First-principles data

1. Co3Sn(PO4)4 (Pm): r2SCAN+U d_NN(P–O) 1.49 Å, d_NN(Co–O) 1.85 Å, d_NN(Sn–O) 2.00 Å